[ωB97X-D3(BJ)] Hf(OH)F₃ + H₂O → Hf(OH)₂F₂ + HF (gas-phase protonolysis): bond length r(Hf–F) (reactant 1, reacting bond) = 1.91 Å, Hf–F Mayer bond order in the first reactant (reacting bond) = 0.96, first reactant's Hirshfeld charge on hafnium = 1.01 e, bond distance d(H–O) (reactant 2, reacting bond) = 0.96 Å, MBO of the reacting H–O bond in reactant 2 = 1.00